According to HSE06 on r2SCAN geometries, an O atom (bonded to 2 Ga and 2 Zn; to 1 Ga and 2 Zn without the defect; 2.97 Å from the defect) at interstitial H (charge -1; as H on metal; nearest metals Zn at 1.7 Å, Zn at 1.8 Å, Ga at 3.0 Å, Ga at 3.0 Å and Zn at 3.2 Å) in amorphous InGaZnO4 (remark: such values missed their lab check; a learned potential made the glass; usually not the lowest form at this charge) has a quadrupole coupling C_Q of ¹⁷O of -3.49 MHz.